Crystal & Symmetry & System & Method & Remark & Result \\
\hline
Pb3Sn3S4Se2 & P-1 & neutral Sn on the Pb site (SnPb) (site 1 of 2), 36-atom supercell & HSE06 & doubtful: the cells may differ in a second way, such as a distortion that only some of them made, so their differences needn't come from the stated change & theoretical largest spacing between adjacent energy levels near the Fermi level 0.344 eV; theoretical E_LUMO − E_HOMO 0.344 eV \\
Ge10SiC & Cm & neutral interstitial Ge (Ge_i), 36-atom supercell & r2SCAN & doubtful: the average over energy may be far from the value at the Fermi level itself, and can even change the other way & electronic density of states near the Fermi level (within about 0.4 eV) 0.057 states/eV per atom \\
Cd2ZnSeTe2 & Cm & - & r2SCAN & - & mean atomic volume 30.7 A^3/atom \\
Rh2NiZn3(10-10) slab & P-3m1 & 3.6 Å thick & HSE12s & - & electronic density of states near the Fermi level (within about 0.2 eV) 0.317 states/eV per atom \\
NiAl & P-3m1 & neutral Al on the Ni site (AlNi) (next to 3 Al and 9 Ni), 54-atom supercell & PBEsol & doubtful & net spin magnetization integrated over the cell 4.344 Bohr magnetons \\
Li7AuN2 & Cmmm & neutral Li vacancy (12-fold site), 40-atom cell & optB86b-vdW & - & net spin magnetization integrated over the cell 0.996 Bohr magnetons; maximum atom-resolved spin moment 0.309 Bohr magnetons \\
NbV4W5(110) slab & P4/mmm & 8.7 Å thick & HSEsol & doubtful: it includes the strain energy of another functional's geometry & surface formation energy 3.36 J/m^2 \\
SrI2 & R-3m & ultrathin sheet, 1-layer slab & HSE06+D3 & - & cleavage energy Ecl 0.10 J/m^2 \\
ThPbI2Br4 & Cc & - & PBEsol & - & average high-frequency dielectric constant 4.829; polarization-averaged long-wavelength refractive index 2.197 \\
Co3PdPtNi3 & Fmmm & - & PBEsol & - & electronic density of states near the Fermi level (within about 0.4 eV) 1.259 states/eV per atom; spin polarization near the Fermi level -65.71 %; maximum atom-resolved spin moment 1.812 Bohr magnetons; Co3Pt2Ni3–Co3Pd2Ni3 mixing energy (Pmmm endmembers as reference) -3.516 meV per atom \\
SrZnIn3 & Fmm2 & - & PET-OMat-S (machine-learned potential) & - & shear modulus (VRH average) 19.24 GPa; VRH-averaged elastic modulus E 49.56 GPa; ν (Hill average) 0.288; polycrystalline longitudinal sound velocity 3.241 km s⁻¹; isotropic aggregate VS 1.768 km s⁻¹; elastic-constant Debye temperature TD 196.1 K \\
Ti5Ni5Ge6 & Pm & neutral Ge on the Ni site (GeNi) (site 2 of 4), pure-element reservoirs, 32-atom supercell & r2SCAN+rVV10 & doubtful: it includes the strain energy of another functional's geometry & E_form 0.24 eV \\
La3NiInSbS6 & P1 & dopants far apart & r2SCAN & - & minimum distance between the two antimony atoms 4.769 Å \\
AgCuF6(11-20) slab & R-3 & 10.5 Å thick & PBEsol & - & surface formation energy 0.48 J/m^2 \\
ordered Hf0.5Ti0.5In0.5Al0.5 & I4/mmm & - & vdW-DF2 & - & formation energy per atom -0.17 eV atom⁻¹ \\
BaWN3 & P1 & neutral Ba vacancy defect (VBa) (site 1 of 2), 30-atom supercell & LDA & doubtful: the moment doesn't fit the electron count, so bands are partly filled on this k-mesh & net spin magnetization integrated over the cell 0.963 Bohr magnetons; maximum atom-resolved spin moment 0.331 Bohr magnetons \\
ScHfZn2(110) slab & P4/mmm & 9.2 Å thick & HSE06 & - & theoretical band gap 0.00 eV \\
half-Heusler NiMnSb(110) slab & F-43m & 6.2 Å thick & LDA & - & total magnetic moment per atom 1.31 Bohr magnetons per atom \\
HfTi2V2N5(110) slab & I4/mmm & 6.3 Å thick & PET-OMat-S (machine-learned potential) & - & surface formation energy 0.96 J/m^2 \\
Sr5Ge2Sb & Fmmm & neutral Sr vacancy defect (VSr) (14-fold site), 32-atom supercell & r2SCAN & - & electronic density of states near the Fermi level (within about 0.4 eV) 0.353 states/eV per atom \\
Mg2Cd2Se3Te & R3m & Bi substituting for Te, 1 in 4 & LDA & doubtful: the moment doesn't fit the electron count, so bands are partly filled on this k-mesh & net spin magnetization integrated over the cell 0.586 Bohr magnetons; maximum atom-resolved spin moment 0.150 Bohr magnetons \\
Bi3InSb2Te9 & Cm & ultrathin sheet, 1-layer slab & r2SCAN+D3(BJ) & - & formation energy per atom -0.18 eV atom⁻¹ \\
NbTi3O8 & Cm & neutral Ti vacancy defect (VTi) (site 1 of 3), 36-atom supercell & r2SCAN & - & electronic density of states near the Fermi level (within about 0.4 eV) 0.390 states/eV per atom \\
Ba2CuGa3Ge4 & C222 & In substituting for Ga (InGa) (4-fold site), substitution level 1/9 & PBEsol & - & electronic density of states near the Fermi level (within about 0.4 eV) 0.308 states/eV per atom \\